{"compound": "Co5Ge4Ir2Ni", "space_group": "Fmm2, orthorhombic", "method": "MGGAC", "computed electronic band gap [eV]": 0.00}
{"compound": "MgHfN2", "space_group": "R-3m", "system": "-1.5% uniaxial strain along [0001]", "method": "PET-OMAD-S (machine-learned potential)", "strain energy [meV/atom]": 2.741, "uniaxial stress σ (positive in tension) [GPa]": -5.260}
{"compound": "AuSb", "space_group": "Cmcm, orthorhombic", "method": "LDA", "computed electronic band gap [eV]": 0.00}
{"compound": "CaLaO6TaZn", "space_group": "Cm, monoclinic", "method": "SG4", "remark": "doubtful", "average electron effective mass [m₀]": 1.20}
{"compound": "Cu5InP", "space_group": "P4/mmm", "method": "PET-OMat-S (machine-learned potential)", "volume [Å3/atom]": 14.1}
{"compound": "HgI2O2Pb2", "space_group": "C2/m, monoclinic", "method": "r2SCAN+rVV10", "formation energy per atom [eV atom⁻¹]": -1.03}
{"compound": "L12 CoNi3", "experimental value": "CoNi3 (Fm-3m): ordered moment 1.9 μB (for Co, neutron diffraction)", "method": "LDA", "N(E) within ~0.4 eV of E_F [states/eV per atom]": 1.472, "spin polarization around the Fermi energy [%]": -68.17, "maximum local spin moment [Bohr magnetons]": 1.636}
{"compound": "YCr2Ga2C", "space_group": "P4/mmm", "method": "HSE06", "computed electronic band gap [eV]": 0.00}
{"compound": "Ge2PbPt3Ti3", "space_group": "I-4m2, tetragonal", "method": "PBEsol", "remark": "doubtful", "mean electronic dielectric constant ε_∞": 20.91, "n_avg (long-wavelength limit, mean over directions)": 4.573}
{"compound": "Al3As6Ga2In", "space_group": "P3m1, trigonal", "method": "HSE06", "volume [Å3/atom]": 23.7}
{"compound": "Hf2V2CN2", "space_group": "Imm2", "system": "on the lattice of Hf2Nb2CN2", "method": "PBEsol+DMFT", "largest long-lived d-shell local moment in the paramagnetic state [Bohr magnetons]": 0.981, "largest equal-time local magnetic moment of any d shell [Bohr magnetons]": 2.078, "m*/m_band": 1.879}
{"compound": "AlCuHfZn", "space_group": "F-43m, cubic", "method": "PBEsol", "formation energy per atom [eV atom⁻¹]": -0.22}
{"compound": "CN3Ta2V2", "space_group": "Pm, monoclinic", "method": "r2SCAN", "volume [Å3/atom]": 9.9}
{"compound": "Al2Cu2Pd2TaTi", "space_group": "P-4m2, tetragonal", "method": "MS-PBEl", "computed electronic band gap [eV]": 0.00}
{"compound": "GaBAs2", "space_group": "R3m", "system": "+0.5% biaxial strain in the (10-10) plane", "method": "PET-OMat-S (machine-learned potential)", "strain energy [meV/atom]": 0.513, "average in-plane normal stress (+ tensile, − compressive) [GPa]": 0.909}
{"compound": "O6PbRuSc2", "space_group": "R3, rhombohedral", "system": "+2% biaxial strain in the (0001) plane", "method": "r2SCAN", "volume [Å3/atom]": 12.9}